Computed values

Zr$_4$Si$_7$(113) slab (space group P$\bar{4}$m2)
functional: DFT-r2SCAN
surface energy σ: 1.66 J m-2

Sr2Al3 (space group Fdd2)
functional: DFT-r2SCAN
crystal density: 3.04 g/cm³
energy above the lowest-energy combination of other phases: 64 meV per atom
cohesive energy: 3.10 eV atom⁻¹
DOS(E$_F$): 0.65 per eV per atom

TeS2 (space group R-3m)
functional: r2SCAN+rVV10
V/N: 24.9 Å³ per atom

SrCu2O4 (space group Fmmm)
functional: the Bethe-Salpeter equation (on r2SCAN's bands)
Bethe-Salpeter binding energy E$_b$ of the first singlet exciton: 1.353 eV
first bright exciton energy above S$_1$: 924 meV
energy spacing from the lowest singlet exciton (S$_1$) to the first nondark one: 924 meV
first bright exciton's total oscillator strength: 0.42 per nm³
lowest bright exciton oscillator strength for optimally polarised light: 1.2 per nm³
energy of the lowest singlet exciton relative to the lowest triplet: 588.5 meV

YTe$_2$ (space group Immm)
functional: r2SCAN+rVV10
crystal density: 6.27 g/cm³
energy above the lowest-energy combination of other phases: 21 meV per atom
cohesive energy: 4.51 eV atom⁻¹
DOS(E$_F$): 0.31 per eV per atom

In$_2$AgNaSe$_4$ (space group P2/m)
functional: perturbation theory (r2SCAN)
ε$_∞$ used in AMSET: 11.0

Bi$_2$CdYBaLi$_5$Sb$_2$ (space group P3m1), temperature: 600, bands: hse06, carriers: electrons, doping: 19
functional: AMSET without the carriers' screening of phonons (r2SCAN's bands fitted to HSE06's, with spin-orbit coupling)
AMSET thermopower at n = 10¹⁹ cm⁻³ and T = 600 K: -77 μV/K
maximum n-type power factor at 600 K (AMSET): 23.0 μW/(cm K²)
AMSET-calculated best-axis power factor (PF) at 600 K, maximized over electron concentration: 34.6 μW/(cm K²)
AMSET peak σS² along the most favourable axis divided by σS² along the least favourable axis at equal n-type doping and 600 K: 28.1
zT_max (n-type, 600 K, assumed κ$_{lat}$): 0.79

BiSc6Se5 (space group C2/m)
functional: DFT-r2SCAN
compression modulus: 82 GPa

Mg$_2$SeS (space group R$\bar{3}$m), temperature: 300, mass of: Se, mass: 48.0
functional: Boltzmann equation in r2SCAN, with Se's mass set to 48
share of κ$_{lat}$ due to interband phonon tunnelling at room temperature (r2SCAN, Boltzmann equation, mass substitution on one element): 3.86 %
four-phonon contribution to the total scattering rate of heat-carrying phonons at room temperature with one element's mass modified (BTE, r2SCAN): 17.1 %
mean free path above which phonons carry half of the heat at room temperature (Boltzmann transport equation, r²SCAN, altered mass for one element): 11.0 nm
lattice thermal conductivity along the a axis at room temperature from the Boltzmann transport equation in r2SCAN with the atomic mass of one element changed: 6.89 W m⁻¹ K⁻¹
r2SCAN lattice thermal conductivity κ$_{lat}$ in the b direction at room temperature from the Boltzmann transport equation with one element's mass altered: 6.89 W m⁻¹ K⁻¹
κ$_L$ along c at room temperature (r2SCAN BTE, mass of one atomic species changed): 7.76 W m⁻¹ K⁻¹

TaTi$_2$Sc$_7$N$_{10}$ (space group P2/m)
functional: DFT-r2SCAN
ΔH$_f$: -2.05 eV atom⁻¹

IrCo$_5$(11$\bar{2}$1) slab (space group P$\bar{6}$2m)
functional: DFT-r2SCAN
surface energy σ: 2.48 J m-2

MgGe$_2$P$_2$Cl$_2$ (space group R$\bar{3}$m)
functional: r2SCAN+rVV10
compression modulus: 31 GPa

Ho₆RuO₁₂ (space group R-3)
functional: DFT-r2SCAN
remark: 4f moments left out; the magnetic order is undecided
net magnetization: 0.11 μB per atom

Re$_2$TaTi (space group Fm$\bar{3}$m)
functional: r2SCAN, for the best-conducting or the mean polarisation
remark: above a zero of ε1 at 1.63 eV that is too damped to count
lowest plasmon energy ħω_p (highest-conductivity or averaged polarization): 15.64 eV

ScIr2Al (space group Fm-3m), (331) surface
functional: DFT-PBEsol
surface energy σ: 2.48 J m-2

NaGaTe₂ (space group Cmc2₁)
functional: DFT-r2SCAN
modulus of elasticity in shear: 10 GPa
Young modulus: 26 GPa

Co3BeSi4 (space group I-4m2)
functional: DFT-PBEsol
ΔH$_f$: -0.55 eV atom⁻¹

Mn4Al3Si5 (space group P2)
functional: DFT-r2SCAN
V/N: 12.2 Å³ per atom

Cd4GeTeS5 (space group Cc), (11-1) surface
functional: DFT-r2SCAN
surface energy σ: 0.37 J m-2

VNbO$_4$ (space group P2$_1$2$_1$2)
functional: r2SCANh
theoretical minimum direct band gap: 1.25 eV
crystal density: 5.28 g/cm³
energy above the lowest-energy combination of other phases: 45 meV per atom

Cs2Hf3O6(O2) (space group C2/m)
functional: DFT-HSE06
ΔH$_f$: -2.83 eV atom⁻¹

CrS (space group P4$_2$/mmc), temperature: 300
functional: Boltzmann equation in PET-OMat, on a structure that the potential relaxed and DFT didn't
coherence fraction κ$_C$/κ$_L$ at room temperature (MLIP, BTE): 0.86 %
relative contribution of four-phonon processes to the scattering of heat-carrying modes at room temperature, from the Boltzmann transport equation with a machine-learned potential: 15.3 %
phonon mean free path at 50% cumulative lattice thermal conductivity at room temperature (BTE, machine-learning potential): 52.8 nm
κ$_{ph}$(300 K) along a from Boltzmann transport with a machine-learned force field: 21.48 W m⁻¹ K⁻¹
κ$_L$ along b at room temperature (BTE, MLIP): 21.48 W m⁻¹ K⁻¹
κ$_L$ along c at room temperature (MLIP-BTE): 10.97 W m⁻¹ K⁻¹

Sn$_2$CuPt$_3$Hf$_3$NaSb$_2$ (space group R3m), temperature: 300
functional: Boltzmann equation in PET-MAD, on a structure that the potential relaxed and DFT didn't
coherence fraction κ$_C$/κ$_L$ at room temperature (MLIP, BTE): 1.96 %
relative contribution of four-phonon processes to the scattering of heat-carrying modes at room temperature, from the Boltzmann transport equation with a machine-learned potential: 5.2 %
phonon mean free path at 50% cumulative lattice thermal conductivity at room temperature (BTE, machine-learning potential): 29.0 nm
κ$_{ph}$(300 K) along a from Boltzmann transport with a machine-learned force field: 5.54 W m⁻¹ K⁻¹
κ$_L$ along b at room temperature (BTE, MLIP): 5.54 W m⁻¹ K⁻¹
κ$_L$ along c at room temperature (MLIP-BTE): 2.00 W m⁻¹ K⁻¹

Ca$_2$Sr$_2$Li$_2$Ge$_2$Te$_4$Se$_3$ (space group R$\bar{3}$m)
functional: r2SCAN+rVV10
V/N: 28.3 Å³ per atom